Computed values

[the study of adsorption in HSE06+D4 (starting from r²SCAN's structures)] Cu2GeO3 (010) in Cc, No. 9: HSE06-D4 adsorption energy of OH = 0.59 eV
[r²SCAN+rVV10] K2Zn3Te4 (001) in Ibam, No. 72 (remark: may be polar): surface energy per unit area = 0.75 J/m2
[r²SCAN, with the LDA for the positron] Ir3Zn5 in Cmmm, No. 65, vacancy: Ir1: bulk positron lifetime = 113 ps
[r²SCAN+rVV10] BaGaAlS4 in P4/nbm: atomic volume = 25.4 Å³ per atom
[optB86b-vdW] ordered Zr0.5Ti0.5Se2 in P2/m, No. 10: ΔHf = -1.24 eV per atom
[r2SCAN] Ho2AlSi2 (010) in Immm, No. 71: surface energy per unit area = 1.28 J/m2
[r²SCAN+rVV10] Hf4GaC2 in Cmcm: magnetic moment = 0.00 μ_B/atom
[r²SCAN+rVV10, against HSE06's band edges] Cu2CdSnTe4 in I-42m, interstitial C: donor level below the CBM = 0.63 eV, ionisation energy of the defect's deepest level with respect to the closer band edge = 0.11 eV
[LDA] BiTe in P-3m1, No. 164: magnetic moment = 0.00 μ_B/atom
[r2SCAN] AcNi2 in P6/mmm, No. 191: density = 9.25 g/cc, decomposition energy ΔEd (compound minus competing phases) = -11 meV atom⁻¹, cohesive energy Ec = 4.49 eV per atom, total density of states (TDOS) at EF = 0.37 per eV per atom
[r2SCAN] Ba2VN3 in Cmce: equilibrium crystal shape (ECS) elongation = 1.26, equilibrium crystal shape (ECS) flatness = 1.52, relative area of the most exposed facet family in the Wulff construction = 46 %, Wulff-averaged surface energy = 0.72 J/m2, nanoparticle formation energy (size 5 nm) = -1.177 eV per atom, ECS sphericity = 0.819
[r²SCAN+rVV10] Ca4ZnO5 (130) in I4, No. 79: surface energy per unit area = 0.89 J/m2
[r2SCAN] Ho2NiIn (101) in Cmcm, No. 63, no spin: electron work function = 3.53 eV
[r²SCAN+rVV10] CuRh2Se4 in Fd-3m, No. 227: shear modulus μ = 26 GPa, E = 71 GPa
[r2SCAN] La8Ge5Bi in I-4, No. 82: atomic volume = 30.4 Å³ per atom
[r2SCAN] Lu12Y11MoO26(O2)11 in Cm, No. 8: density = 7.30 g/cc, decomposition energy ΔEd (compound minus competing phases) = 83 meV atom⁻¹, cohesive energy Ec = 6.46 eV per atom
[r²SCAN+rVV10] Sc2TeS2 in Immm, No. 71: density = 3.77 g/cc, decomposition energy ΔEd (compound minus competing phases) = 25 meV atom⁻¹, cohesive energy Ec = 5.35 eV per atom
[r2SCAN] MgVO3 in P-1, No. 2: largest atom-resolved magnetic moment = 0.73 μB, magnetization = 0.00 T, energetic preference for ferromagnetism over the lowest-lying alternative ordering = -14 meV per magnetic atom
[HSE06] LaMnO(AsO4) in P-1, No. 2: computed energy band gap = 3.57 eV
[r²SCAN+rVV10] δ-CaTeO3 (114): surface energy per unit area = 0.52 J/m2
[HSE06] CdSiN2 in Pmc21, No. 26: computed energy band gap = 2.48 eV
[r²SCAN+rVV10] PdIn36Te17Se18 in P3m1, No. 156: shear modulus μ = 14 GPa, E = 35 GPa
[r2SCAN] Ba3MgNb2O9 in P63/mmc: hydrogenic donor ionization energy ED = 54.7 meV, effective Bohr radius of a hydrogenic donor = 6.3 Å, static relative permittivity εr screening a point charge = 21.7
[r²SCAN+rVV10] La5Pb4 (001) in Pnma, No. 62: electron work function = 2.66 eV